Computed values

| Compound | Space group | Method | Elastic modulus c46 [GPa] |
|---|---|---|---|
| Nb1 Ta1 | P21/m | DFT (r2SCAN) | 7.4 |